{"compound": "Au2Cl3F", "space_group": "C2", "method": "rVV10", "remark": "doubtful: the cell and its end members may not have kept one structure", "energy of mixing from AuF2 and AuCl2 in the Cmce structure [meV/atom]": -20.75}